First-principles data

| compound | symmetry | method | remark | ΔEf [eV atom⁻¹] | experimental value |
|---|---|---|---|---|---|
| AuAlTe2 | I-42d | rev-vdW-DF2 | - | -0.3 | - |
| monoclinic Ti₂ZrC | C2/m | HSE06 hybrid DFT | - | -0.5 | - |
| tetragonal Rb₂GaH₅ | I4mm | DFT (PBEsol) | - | -0.1 | - |
| cubic CuPdAs | F4̄3m | RPA@r²SCAN | - | -0.1 | - |
| monoclinic ordered Ba₁.₅Sr₁.₅OSe₂ | C2 | r2SCAN meta-GGA | - | -2.4 | - |
| Cu3TaS3Te | R3m | TM | - | -0.5 | - |
| K5AuO2S | P4/mmm | MACE-MPA-0+D3(BJ) (machine-learned potential) | - | -1.2 | - |
| tetragonal TaGeP | P4/nmm | RPA@r²SCAN | - | -0.5 | - |
| Mg2YIn5O2 | I4/mmm | MACE-MPA-0 (machine-learned potential) | - | -0.6 | - |
| Ca4N2HI | R-3m | HSE06 hybrid DFT | - | -1.0 | - |
| tetragonal HfThCl₈ | I4̄m2 | PET-OMat-S (machine-learned potential) | - | -2.1 | - |
| rhombohedral Pb₂Si₃ | R3̄m | r2SCAN meta-GGA | - | 0.4 | - |
| rhombohedral CdGaAsSe | R3m | r2SCAN meta-GGA | - | -0.6 | - |
| monoclinic ordered Sr₂MgSb₀.₅As₁.₅ | Cm | r²SCAN+rVV10 | doubtful: it includes the strain energy of another functional's geometry | -1.2 | - |
| trigonal Cd₂HgZn₃Se₆ | P3m1 | HSE06 hybrid DFT | - | -0.7 | - |
| orthorhombic Y₄AsBiSb₂ | Cmmm | rev-vdW-DF2 | doubtful: it includes the strain energy of another functional's geometry | -1.2 | - |
| Na4CdN2 | R-3m | PET-OMAD-S (machine-learned potential) | - | 0.1 | - |
| cubic Ca₆SnO₈ | Fm3̄m | r2SCAN meta-GGA | - | -3.0 | - |
| WRu2Ni | P4/mmm | optB86b-vdW | - | 0.0 | - |
| tetragonal Ba₃Ti₂S₆ | I4/mmm | optPBE-vdW | - | -2.0 | - |
| cubic BaPdF₆ | Fm3̄m | r2SCAN meta-GGA | - | -2.5 | - |
| cubic ScZn₅ | F4̄3m | DFT (PBEsol) | - | -0.1 | - |
| cubic TaNbMoRh | F4̄3m | MACE-MPA-0 (machine-learned potential) | - | -0.3 | - |
| orthorhombic Cu₃Si | Pmm2 | PET-MAD-S 1.6 (machine-learned potential) | - | 0.0 | Cu3Si (phase not stated): formation enthalpy -13.6 kJ/mol |
| monoclinic Li₂TeI₄Br₂ | C2 | MACE-MPA-0+D3(BJ) (machine-learned potential) | - | -1.0 | - |
| LaC8 | P6/mmm | HSE06 hybrid DFT | doubtful: it includes the strain energy of another functional's geometry | -0.1 | - |
| monoclinic HgScOSe | C2/m | WC | - | -1.9 | - |
| cubic ordered FrBa₀.₅Sr₀.₅F₃ | Fm3̄m | PBEsol+SOC | doubtful: it includes the strain energy of another functional's geometry | -3.4 | - |
| rhombohedral V₂MoN₃ | R32 | DFT-LDA | - | -1.6 | - |
| orthorhombic TaNbC | Fmmm | r2SCAN meta-GGA | - | -0.2 | - |
| monoclinic ordered CsSnBr₀.₂₅Cl₂.₇₅ | Pm | DFT (PBEsol) | - | -1.5 | - |
| cubic ZrAgCuSn | F4̄3m | rev-vdW-DF2 | doubtful: it includes the strain energy of another functional's geometry | -0.1 | - |